Simulation summary

According to DFT (PBEsol), the band of the Si-O stretch of O bonded to Si and Y (the lower in wavenumber of 2 such; one mode per cell) at the reacting site after the step Y-O-H* + HfCl4 → Y-O-HfCl3* + HCl (earlier: YCp3 binds at O-H and loses Cp as CpH, then H2O replaces the grafted group's Cp with OH, releasing CpH (twice)) on α-cristobalite SiO2(101) with 4.9 single silanols per nm² (1.6 nm² cell) (remark: not checked against measurements; another conformer than in r2SCAN+rVV10; one OH had gained or lost an atom beforehand, which the equation doesn't show; the product may have lower forms) has an IR intensity per cell with the field normal to the surface of 0.5 km/mol.
At the DFT (PBEsol) level, the band of the bend of SiH bonded to three Si (4 modes per cell) at the reacting site after the step AsH3(g) → AsH2* + H* (at two bonded surface atoms (bare Ge and bare Ge)) on Si(110) with adsorbed H covering the rest of the surface (supercell cross-section 1.3 nm²) (remark: not checked against measurements; the product may have lower forms; rough, from few k-points) shows a sum of the two in-plane components of the infrared intensity per cell of 1200 km/mol.
According to DFT (PBEsol), the band of the skeletal bend at CH bonded to two C and Ru (mixed with the skeletal bend at Ru bonded to two C and 9 Ru; bend of CH bonded to two C and Ru; the higher in wavenumber of 2 such; one mode per cell) at the reacting site before the step C5H5* → C5H4* + H* (earlier: Cp is adsorbed alone) on bare ruthenium (0001) substrate (supercell cross-section 1.0 nm²) (remark: not checked against measurements) has an IR intensity per cell with the field normal to the surface of 0.0 km/mol.
At the rev-vdW-DF2 level, the band of the antisymmetric N-C stretch of CH3 bonded to N (mixed with the rock of CH3 bonded to N; one mode per cell) at the reacting site after the step SiMe3(NMe2) → SiMe3* + NMe2* on bare silver (111) substrate (supercell cross-section 1.2 nm²) (remark: not checked against measurements; the product may have lower forms) shows an IR intensity per cell with the field normal to the surface of 0.0 km/mol.
According to rev-vdW-DF2, the band of the antisymmetric N-C stretch of CH3 bonded to N (3 modes per cell) at the reacting site after the step N-H* + Hf(NMe2)4 → N-Hf(NMe2)3* + HNMe2 on β-Si₃N₄(101̄0) surface terminated with 4.5 NH₂ and 4.5 NH per nm² (supercell cross-section 1.3 nm²) (remark: not checked against measurements; the product may have lower forms) has an IR intensity per cell with the field normal to the surface of 18 km/mol.
At the DFT (PBEsol) level, the band of the bend of OH bonded to two Zn (the higher in wavenumber of 2 such; one mode per cell) at the reacting site before the step O-H* + O-ZnEt* → (O)2Zn* + C2H6 (earlier: ZnEt2 binds at O-H and loses Et as C2H6) on amorphous InGaZnO4 with 6.9 OH per nm² (1.2 nm² cell) (remark: not checked against measurements; one small patch, and a learned potential made the glass; rough, from few k-points) shows a sum of the two in-plane components of the infrared intensity per cell of 160 km/mol.
At the DFT (PBEsol) level, the band of the bend of OH bonded to two Hf (the lower in wavenumber of 2 such; 2 modes per cell) at the reacting site after the step O-H* + MoF6 → O-MoF5* + HF on hydroxylated m-HfO₂(1̄11) (2.3 terminal OH and 2.3 μ-OH per nm²) (supercell cross-section 1.3 nm²) (remark: not checked against measurements; other bonds also changed, which the equation doesn't show; the product may have lower forms; rough, from few k-points) shows a sum of the two in-plane components of the infrared intensity per cell of 400 km/mol.
At the rev-vdW-DF2 level, the band of the C-H stretch of CH3 bonded to In and Mo (the lower in wavenumber of 2 such; one mode per cell) at the reacting site after the step InMe3 → InMe2* + Me* on bare molybdenum (110) substrate (supercell cross-section 1.1 nm²) (remark: not checked against measurements; the product may have lower forms) shows an IR intensity per cell with the field normal to the surface of 2.9 km/mol.